Calculated properties

Calculations on the etch step *RuF3 + *F → RuF4(g) (the Ru is an adatom, and takes F from the terrace) on RuAl(110) with 9.0 F per nm² on its terrace (1.00 nm² cell) with r²SCAN+rVV10 (remark: not checked against measurements; includes a rearrangement of the surface; its electronic state is in doubt; other bonds change too; r2SCAN+rVV10's magnetism here may be an artefact; the saddle may be that of another motion) yield a reverse reaction barrier with the products still adsorbed of 0.11 eV.
Calculations on the reaction Al(CH3)3(g) → Al(CH3)2* + CH3* (dissociative adsorption; Al(CH3)2 goes to the N rest atom and CH3 to the Al adatom) at an adatom and the nearest rest atom (bare Al and bare N) on clean AlN(000-1) with a 2×2 Al-adatom reconstruction (1.00 nm² cell) with r²SCAN+rVV10 (remark: this method missed its lab check on barriers; other bonds change too) yield an E_a,rev of 2.02 eV.
Calculations on the reaction BCl3 → BCl2* + Cl* (dissociative adsorption) on α-Al2O3(0001) with no adsorbates (1.37 nm² cell) with HSE06-D3(BJ)//r²SCAN+rVV10 (remark: r2SCAN+rVV10 missed its lab check on barriers; the product has a lower form) yield an E_a,rev of 0.15 eV.
With r²SCAN+rVV10, we obtain for the etch step (*N)3Si(NH2) + HF(g) + HF(g) → (*N)3SiF + HF(g) + NH3(g) (HF replacing NH2, with a second HF as the proton's relay) on amorphous Si3N4 with 4.3 NH2 and 4.3 NH per nm² (at a site where one Si atom starts bonded to N at 1.73, N at 1.73, N at 1.79, N at 1.79 Å, 1.16 nm² cell) (remark: this method missed its lab check on barriers; a higher saddle may lie on the way; its edge-sharing tetrahedra may be unusually reactive; one patch of a glass that a learned potential made; one site of one small amorphous model; the saddle covers only a later part of the step; the saddle covers only part of the step; the surface is metastable, as it has a lower form) a reverse reaction barrier with the products still adsorbed of 0.92 eV.
With HSE06-D3(BJ)//r²SCAN+rVV10, we obtain for the ligand transfer F* + AlCl(CH3)2 → CH3* + AlFCl(CH3), which hands CH3 to a top In atom (originally bonded to 3 O and 3 F; already with 2 CH3 in place of as many F; already 2.7 Å from its original site) on fluorinated bixbyite In2O3(111), F areal density 3.4 × 10¹⁴ cm⁻² (1.78 nm² cell) (remark: r2SCAN+rVV10 missed its lab check on barriers; other bonds change too; the barrier may be largely the molecule's release from another site) a reverse reaction barrier with the products still adsorbed of 1.36 eV.
Calculations on a Ge dangling bond backed by two Si and one Ge near the interface of SiO2 on relaxed Si0.75Ge0.25(001) (0.9 Å into the Si0.75Ge0.25 from interface 1, total charge 0, reaction: Ge• + HF → Ge-F + H) with LC-ωPBE (remark: one path at one site in one model; the released atom ends up bonded, not free; the products have a lower arrangement; not checked against measurements) yield an E_a,rev of 1.09 eV and a reaction energy of 0.55 eV.
Calculations on the etch step (*O)2(*S)SiF + HF(g) + NH3(g) → (*O)(*S)SiF2 + *OH + NH3(g) (HF breaking the Si-O back bond, with NH3 as the proton's relay; S in place of one of the site's O neighbours) on OH-terminated α-cristobalite SiO2(101) (4.9 single silanols/nm²) (1.63 nm² cell) with ωB97M-V//r²SCAN+rVV10 with a CCSD(T) cluster correction (remark: r2SCAN+rVV10 missed its lab check on barriers; a higher saddle may lie on the way; the product is barely a minimum; the saddle covers only a later part of the step; the saddle covers only part of the step) yield a reverse reaction barrier with the products still adsorbed of 0.04 eV.
Calculations on the etch step (*Ge)2Ge(OH)2 + H2O(g) + NH3(g) → (*Ge)Ge(OH)3 + *GeH + NH3(g) (H2O breaking the Ge-Ge back bond, with NH3 as the proton's relay; once the site has reacted with 1 H2O) on hydrogen-passivated Ge(100)-2×1 surface with one hydrogen atom on each dimer atom (1.28 nm² cell) with HSE06-D3(BJ)//r²SCAN+rVV10 (remark: r2SCAN+rVV10 missed its lab check on barriers; a barrierless path may exist; a higher saddle may lie on the way; the saddle covers only a later part of the step; the saddle covers only part of the step) yield an E(TS) − E(adsorbed products) of 0.94 eV.